## zinc-blende GeSi (F-43m), Ce on Ge's site
r2SCAN with HSE06 band edges results
remark: a charge may not be stable; not converged with the cell's size; unreliable, as a larger cell changes the relaxation energy greatly; not checked against measurements
mean phonon energy (electron capture at charge 0): 20 meV

## zinc-blende BP, Cr_B defect
r2SCAN with HSE06 band edges results
remark: unreliable, as a larger cell changes the relaxation energy greatly; this method missed its lab check on levels
mean phonon energy (hole capture at charge 0): 35 meV

## zinc-blende GaAs (F-43m, #216), K_Ga defect
HSE06 hybrid DFT results
remark: a charge may not be stable; unreliable, as a larger cell changes the relaxation energy greatly
mean phonon energy (hole capture at charge -2): 15 meV

## Si-I, Ni_Si defect
r2SCAN with HSE06 band edges results
remark: unreliable, as a larger cell changes the relaxation energy greatly; this method missed its lab check on levels
mean phonon energy (hole capture at charge -1): 36 meV